Simulation summary

## wolframite-type MgMoO4 (space group P2/c), Ir substituting for Mg, 1 in 4
r2SCAN+D3(BJ) results
total spin magnetic moment of the cell: 1 μB
maximum site-projected spin moment: 0.225 μB

## melilite Sr2CoGe2O7, antimony substituting for cobalt, 1 of 4 replaced
r2SCAN results
total spin magnetic moment of the cell: 10 μB
maximum site-projected spin moment: 2.556 μB

## monoclinic ordered Mg0.75Cd0.125Zn0.125O (space group No. 12), neutral fluorine interstitial, 32-atom supercell
LDA (VWN) results
total spin magnetic moment of the cell: 1 μB
maximum site-projected spin moment: 0.424 μB

## rhombohedral BaNi2As2O8 (space group No. 148), indium substituting for nickel, 1 of 8 replaced
PBEsol results
total spin magnetic moment of the cell: 13 μB
maximum site-projected spin moment: 1.552 μB

## LiGaSi2O6 (space group C2/c), Bi substituting for Si, 1 in 8
AM05 results
total spin magnetic moment of the cell: 1 μB
maximum site-projected spin moment: 0.216 μB

## trigonal FrMnO6At (space group No. 149), neutral francium self-interstitial, 27-atom supercell
r2SCAN+rVV10 results
remark: not the ground state
total spin magnetic moment of the cell: 8 μB
maximum site-projected spin moment: 2.486 μB

## trigonal Ba3SrNb2O9 (space group No. 164), tin substituting for niobium, 1 of 4 replaced
r2SCAN results
total spin magnetic moment of the cell: 1 μB
maximum site-projected spin moment: 0.315 μB

## hexagonal Ba4Al5 (space group No. 194), cesium substituting for barium (10-fold site), 1 of 16 replaced
PBEsol results
remark: doubtful: the moment doesn't fit the electron count, so bands are partly filled on this k-mesh
total spin magnetic moment of the cell: 0.602 μB
maximum site-projected spin moment: 0.080 μB

## orthorhombic CaCu3O4 (space group No. 65), sulfur substituting for oxygen, doped with 25% sulfur
mBEEF results
remark: doubtful: the moment doesn't fit the electron count, so bands are partly filled on this k-mesh
total spin magnetic moment of the cell: 0.639 μB
maximum site-projected spin moment: 0.398 μB

## monoclinic Ga2AlAs2Sb (space group No. 6), neutral vacancy on the arsenic sublattice (site 2 of 4), 24-atom supercell
WC results
remark: doubtful
total spin magnetic moment of the cell: 0.481 μB
maximum site-projected spin moment: 0.097 μB

## MnS2, iron substituting for manganese in a sheet, doped with 25% iron
LDA results
total spin magnetic moment of the cell: 8.92 μB
maximum site-projected spin moment: 2.427 μB

## cubic BaZrO3 (space group Pm-3m), Si substituting for O, 8.33% Si
PBEsol results
total spin magnetic moment of the cell: 2 μB
maximum site-projected spin moment: 0.748 μB

## rhombohedral La2PoH4 (space group No. 166), neutral vacancy on the hydrogen sublattice (6-fold site), 49-atom supercell
r2SCAN results
total spin magnetic moment of the cell: 1 μB
maximum site-projected spin moment: 0.057 μB

## Ir7Co (space group Fm-3m), Rh substituting for Co, 1 in 4
HSE06 results
remark: doubtful
total spin magnetic moment of the cell: 9.224 μB

## Sr2NiWO6 (space group I4/m), Cu substituting for Ni, 1 in 4
r2SCAN results
remark: doubtful: two programs disagree under PBEsol
total spin magnetic moment of the cell: 5 μB

## monoclinic Gd2O3, scandium substituting for gadolinium (site 1 of 3), 1 of 12 replaced
PBEsol results
total spin magnetic moment of the cell: 77 μB
maximum site-projected spin moment: 6.856 μB

## delafossite AgAlO2 (space group No. 166), chromium substituting for silver, doped with 14.3% chromium
AM05 results
total spin magnetic moment of the cell: 5 μB
maximum site-projected spin moment: 4.083 μB

## FrSbO3 (space group R-3), P substituting for O, 1 in 18
r2SCAN results
total spin magnetic moment of the cell: 1 μB
maximum site-projected spin moment: 0.596 μB

## trigonal MgCd4ZnTe6 (space group No. 156), antimony substituting for tellurium (site 5 of 6), doped with 4.17% antimony
r2SCAN results
remark: doubtful: the moment doesn't fit the electron count, so bands are partly filled on this k-mesh
total spin magnetic moment of the cell: 0.556 μB
maximum site-projected spin moment: 0.158 μB

## α-Y2NCl3, oxygen substituting for chlorine (3-fold site), 1 of 12 replaced
vdW-DF-cx results
remark: doubtful: the run may have ended in a false, metastable or unconverged electronic or spin state
total spin magnetic moment of the cell: 0.013 μB
maximum site-projected spin moment: 0.037 μB

## orthorhombic CaV2O5 (space group No. 59), scandium substituting for vanadium, 1 of 8 replaced
r2SCAN results
remark: doubtful: the moment doesn't fit the electron count, so bands are partly filled on this k-mesh
total spin magnetic moment of the cell: 0.594 μB
maximum site-projected spin moment: 0.756 μB

## orthorhombic Sn2CN2O (space group No. 56), chlorine substituting for oxygen, 1 of 8 replaced
r2SCAN results
total spin magnetic moment of the cell: 1 μB
maximum site-projected spin moment: 0.071 μB

## orthorhombic Ag3AsS4 (space group No. 31), bromine substituting for sulfur (site 1 of 3), 1 of 16 replaced
r2SCAN results
total spin magnetic moment of the cell: 1 μB
maximum site-projected spin moment: 0.159 μB

## Fe3Ge (space group Pm-3m), Ni substituting for Ge, 1 in 8
SOGGA results
remark: doubtful
total spin magnetic moment of the cell: 54 μB

## BiSBr (space group P21/m), neutral Bi vacancy, 24-atom cell
LDA results
total spin magnetic moment of the cell: 0.960 μB
maximum site-projected spin moment: 0.201 μB

## chalcopyrite ZnGeAs2 (space group I-42d), W substituting for Ge, 1 in 10
r2SCAN results
total spin magnetic moment of the cell: 2 μB
maximum site-projected spin moment: 1.159 μB

## Rb2GeF6 (space group P63mc), neutral Ge vacancy, 36-atom cell
r2SCAN+D3(BJ)-ATM results
remark: doubtful: the cell, or its vacuum, may be too small for this result
total spin magnetic moment of the cell: 4 μB
maximum site-projected spin moment: 0.770 μB

## triclinic TlMo2O2Cl7 (space group No. 2), neutral vacancy on the oxygen sublattice (site 1 of 2), 24-atom supercell
r2SCAN results
total spin magnetic moment of the cell: 6 μB
maximum site-projected spin moment: 2.342 μB

## rhombohedral BaSr8As6 (space group No. 148), neutral arsenic self-interstitial, 30-atom supercell
r2SCAN results
total spin magnetic moment of the cell: 0.999 μB
maximum site-projected spin moment: 0.158 μB

## tetragonal ordered Mg0.5Hg0.25Zn0.25Se (space group No. 121), copper substituting for magnesium, 1 of 8 replaced
TASK results
total spin magnetic moment of the cell: 1 μB
maximum site-projected spin moment: 0.351 μB

## double perovskite Ba2MgTeO6, vanadium substituting for tellurium, 1 of 4 replaced
SCAN+rVV10 results
total spin magnetic moment of the cell: 1.001 μB
maximum site-projected spin moment: 0.126 μB

## monoclinic Ga6AlP5As2 (space group No. 8), neutral vacancy on the arsenic sublattice (site 1 of 2), 42-atom supercell
r2SCAN results
total spin magnetic moment of the cell: 1 μB
maximum site-projected spin moment: 0.190 μB